Compound; Space group; Case; Method; Remark; Result; experiment
AuAsS; Pnma; -; DFT-r2SCAN; -; N(E) within ~0.4 eV of E_F 0.103 states/eV per atom; -
VNO2F6; No. 65; pressurized to 1 GPa; optPBE-vdW; without LO-TO splitting; highest Γ-point phonon frequency 2419 1/cm; -
PbZnS2; No. 31; -; SevenNet-l3i5 (machine-learned potential); -; volume per atom 26 Å3/atom; -
CsMg2GaSe4; No. 121; -; TM; -; volume per atom 28 Å3/atom; -
ordered Cd0.25Zn0.75S0.75Se0.25; No. 160; -; DFT-PBEsol; -; "min. optical phonon freq. at Γ (imag. as negative) 63.04 1/cm; average ε_∞ 6.520; average κ_L at 300 K 11.65 W m⁻¹ K⁻¹; lattice thermal conductivity κ_⊥ (normal to c) at 300 K 11.60 W m⁻¹ K⁻¹; c-axis component of the lattice thermal conductivity tensor at 300 K 11.73 W m⁻¹ K⁻¹; lattice thermal conductivity (κ_xx + κ_yy + κ_zz)/3 at 300 K with one isotope per element 12.13 W m⁻¹ K⁻¹"; -
Ti2MoRu9; P-3m1; -; DFT-PBEsol; -; "N(E) within ~0.4 eV of E_F 1.143 states/eV per atom; Hill shear modulus 134.0 GPa; Young's modulus E in the Hill approximation 348.4 GPa; elastic constant C11 500.1 GPa; elastic constant C12 205.3 GPa; elastic constant C13 169.5 GPa"; -
Rb2SeF4Br2; No. 139; -; DFT-r2SCAN; doubtful; hole effective mass m_h* harmonically averaged over directions 0.729 m_0; -
MgAgZn2; No. 123; -; HISS; without LO-TO splitting; highest Γ-point phonon frequency 250 1/cm; -
ordered ZnS0.5Te0.5; No. 115; +0.8% [001] uniaxial strain; PET-OMAD-S+D3(BJ) (machine-learned potential); -; volume per atom 23 Å3/atom; -
KSr2O6I; No. 148; (11-20) plane strained biaxially by +0.75%; DFT-r2SCAN; -; volume per atom 16 Å3/atom; -
RbMoTeO6; P312; -1% uniaxial strain along [0001]; DFT-PBEsol; -; volume per atom 17 Å3/atom; -
HfTiCu; No. 107; -; DFT-PBEsol; -; "elastic constant C13 108.8 GPa; elastic constant C33 178.7 GPa; elastic constant C44 79.28 GPa; polarization-averaged intraband plasma energy 3.428 eV; Drude plasma frequency for light polarized in the basal plane 3.614 eV; bare c-axis plasma frequency ω_p,c 3.023 eV"; -
ordered CdSe0.5Te0.5; No. 156; -; SG4; -; min. optical phonon freq. at Γ (imag. as negative) 24.79 1/cm; -
MgTi2Au3; No. 123; -; DFT-HSE06; -; E_f -0.5 eV/atom; -
zinc-blende MgTe; -; (001) biaxial strain, ε_∥ = +1.6%, ε_⊥ = 0; DFT-PBEsol; -; ε_s 8; unstrained MgTe (β, wurtzite, P63mc): static permittivity 6.1
K4Na2PSb; P-6m2; -; DFT-HSE06; -; min. optical phonon freq. at Γ (imag. as negative) 54.78 1/cm; -
TiHfTaGe6; No. 3; pressurized to 4.5 GPa; DFT-HSE06; -; N(E) within ~0.2 eV of E_F 0.231 states/eV per atom; -
RbScTe2; No. 166; -0.5% [1-100] uniaxial strain; DFT-r2SCAN; -; ε_s 14; -
WRu3Ge4; No. 146; -; DFT-PBEsol; -; min. optical phonon freq. at Γ (imag. as negative) 99.24 1/cm; -
Ba2ZnSn; No. 225; -; DFT-HSE06; -; min. optical phonon freq. at Γ (imag. as negative) 58.50 1/cm; -
SrNb2Au2; No. 139; -; DFT-r2SCAN; doubtful; ρ 10.01 g/cm3; -
Rb2HgGeSe4; No. 121; (100) plane strained biaxially by -1%; DFT-PBEsol; -; volume per atom 29 Å3/atom; -
PdPtAgS3; No. 12; -; optB88-vdW; -; highest Gamma-point phonon wavenumber of the calculated cell 332.6 1/cm; -
Sr2ZnPbS4; No. 10; -; DFT-r2SCAN; -; average Zn-site bond length (6 nearest neighbors) 2.777 Å; -
hexagonal MoP; -; -; DFT (LDA); -; N(E) within ~0.4 eV of E_F 0.388 states/eV per atom; -
VTa4HfC6; No. 164; -; MS-PBEl; -; N(E) within ~0.4 eV of E_F 0.340 states/eV per atom; -
Mo3S4Se2; No. 156; -; rVV10; without LO-TO splitting; highest Γ-point phonon frequency 375 1/cm; -
RhCuAl3; No. 107; -; DFT-PBEsol; -; "N(E) within ~0.2 eV of E_F 0.334 states/eV per atom; Hill shear modulus 43.12 GPa; Young's modulus E in the Hill approximation 116.8 GPa; elastic constant C11 214.0 GPa; elastic constant C12 88.52 GPa; elastic constant C13 120.5 GPa"; -
YZr2N3; No. 164; -; DFT-HSE06; -; bulk modulus B 237 GPa; -
LiCl3; No. 166; -; DD-r2SCANH; -; calculated band gap 4.3 eV; -
FeMn; Pm-3m; -; DFT-r2SCAN; doubtful; magnetic moment 1.5 μB per atom; -
AlB2-type BaGa2; No. 191; -; DFT-HSE06; -; N(E) within ~0.4 eV of E_F 0.457 states/eV per atom; -